We ran DFT-r2SCAN on In₂Pt [#225] (remark: not checked against measurements) and found that its ρλ at constant λ is 9.51 ×10⁻¹⁶ Ω m².
We ran LAK on Ni₂Zr [#227] (r2SCAN structure) (remark: the lattice has imaginary phonons at 295 K in one or more functionals) and found that its ρλ at constant λ is 12.2 ×10⁻¹⁶ Ω m².
We ran r2SCAN+SOC on tetragonal molybdenum monoboride (r2SCAN structure) and found that its product of bulk resistivity and electron mean free path for current along a, with constant mean free path is 9.29 ×10⁻¹⁶ Ω m², its c-axis ρ₀λ figure of merit in the constant-mean-free-path approximation is 14.1 ×10⁻¹⁶ Ω m² and its resistivity-mean free path product ρλ in the constant-λ approximation (from the orientationally averaged conductivity) is 10.5 ×10⁻¹⁶ Ω m².
We ran DFT-HSE06 on C15 Ni₂La [#227] (r2SCAN structure) and found that its ρλ at constant λ is 15.7 ×10⁻¹⁶ Ω m².
We ran DFT-HSE06 on Sn₂GaNb₅ [#140] (r2SCAN structure) and found that its product of bulk resistivity and electron mean free path for current along a, with constant mean free path is 29.1 ×10⁻¹⁶ Ω m², its c-axis ρ₀λ figure of merit in the constant-mean-free-path approximation is 15.4 ×10⁻¹⁶ Ω m² and its resistivity-mean free path product ρλ in the constant-λ approximation (from the orientationally averaged conductivity) is 22.5 ×10⁻¹⁶ Ω m².
We ran DFT-HSE06 on Hg2AsF6 [C2/m] (r2SCAN structure, axes a < c < b) (remark: without dispersion, so weakly bound layers or chains may lie too far apart) and found that its resistivity-mean free path product ρλ in the constant-λ approximation (from the orientationally averaged conductivity) is 55.3 ×10⁻¹⁶ Ω m².
We ran DFT-r2SCAN on Pd₄Zr₃ [#148] (r2SCAN structure) and found that its product of bulk resistivity and electron mean free path for current along a, with constant mean free path is 26.7 ×10⁻¹⁶ Ω m², its c-axis ρ₀λ figure of merit in the constant-mean-free-path approximation is 15.0 ×10⁻¹⁶ Ω m² and its resistivity-mean free path product ρλ in the constant-λ approximation (from the orientationally averaged conductivity) is 21.2 ×10⁻¹⁶ Ω m².
When CaCu2Ge2 [I4/mmm] (r2SCAN structure) is calculated with r2SCAN+SOC, the product of bulk resistivity and electron mean free path for current along a, with constant mean free path is 14.7 ×10⁻¹⁶ Ω m², the c-axis ρ₀λ figure of merit in the constant-mean-free-path approximation is 9.68 ×10⁻¹⁶ Ω m² and the resistivity-mean free path product ρλ in the constant-λ approximation (from the orientationally averaged conductivity) is 12.5 ×10⁻¹⁶ Ω m².
When Ni₅SrP₃ [#63] (r2SCAN structure, axes a < c < b) is calculated with r2SCAN+SOC, the product of bulk resistivity and electron mean free path for current along a, with constant mean free path is 15.2 ×10⁻¹⁶ Ω m², the ρλ along the b axis at constant λ is 29.6 ×10⁻¹⁶ Ω m², the c-axis ρ₀λ figure of merit in the constant-mean-free-path approximation is 24.8 ×10⁻¹⁶ Ω m² and the resistivity-mean free path product ρλ in the constant-λ approximation (from the orientationally averaged conductivity) is 21.4 ×10⁻¹⁶ Ω m².
We ran RPBE on W5Si3 [I4/mcm] (remark: not checked against measurements) and found that its product of bulk resistivity and electron mean free path for current along a, with constant mean free path is 15.1 ×10⁻¹⁶ Ω m², its c-axis ρ₀λ figure of merit in the constant-mean-free-path approximation is 17.4 ×10⁻¹⁶ Ω m² and its (ρ₀λ)_avg, average over transport directions, constant mean free path is 15.8 ×10⁻¹⁶ Ω m².
When LuPd2Sn [Fm-3m] (r2SCAN structure) is calculated with DFT-PBEsol, the ρλ at constant λ is 13.8 ×10⁻¹⁶ Ω m².
We ran LAK on Y₂B₃C₂ [#65] (r2SCAN structure, axes a < c < b) and found that its product of bulk resistivity and electron mean free path for current along a, with constant mean free path is 16.1 ×10⁻¹⁶ Ω m², its ρλ along the b axis at constant λ is 10.5 ×10⁻¹⁶ Ω m², its c-axis ρ₀λ figure of merit in the constant-mean-free-path approximation is 17.7 ×10⁻¹⁶ Ω m² and its resistivity-mean free path product ρλ in the constant-λ approximation (from the orientationally averaged conductivity) is 14.0 ×10⁻¹⁶ Ω m².
We ran LAK on Ba3Al2Ge2 [Immm] (r2SCAN structure, axes a < b < c) and found that its product of bulk resistivity and electron mean free path for current along a, with constant mean free path is 25.8 ×10⁻¹⁶ Ω m², its ρλ along the b axis at constant λ is 43.7 ×10⁻¹⁶ Ω m², its c-axis ρ₀λ figure of merit in the constant-mean-free-path approximation is 432 ×10⁻¹⁶ Ω m² and its resistivity-mean free path product ρλ in the constant-λ approximation (from the orientationally averaged conductivity) is 46.9 ×10⁻¹⁶ Ω m².
When SnIrLu [#189] (r2SCAN structure) is calculated with LAK, the product of bulk resistivity and electron mean free path for current along a, with constant mean free path is 25.4 ×10⁻¹⁶ Ω m², the c-axis ρ₀λ figure of merit in the constant-mean-free-path approximation is 9.95 ×10⁻¹⁶ Ω m² and the resistivity-mean free path product ρλ in the constant-λ approximation (from the orientationally averaged conductivity) is 16.8 ×10⁻¹⁶ Ω m².
When silver [#225] (r2SCAN structure) is calculated with r2SCAN+SOC, the ρλ at constant λ is 8.52 ×10⁻¹⁶ Ω m².
We ran r2SCAN+SOC on La10Si8O3 [P6/mmm] (r2SCAN structure) and found that its product of bulk resistivity and electron mean free path for current along a, with constant mean free path is 40.0 ×10⁻¹⁶ Ω m², its c-axis ρ₀λ figure of merit in the constant-mean-free-path approximation is 32.6 ×10⁻¹⁶ Ω m² and its resistivity-mean free path product ρλ in the constant-λ approximation (from the orientationally averaged conductivity) is 37.2 ×10⁻¹⁶ Ω m².